DFT results

Within PBEsol, a freestanding sheet of LiO₄Br is found to have an ionization potential (IP) of 8.3 eV.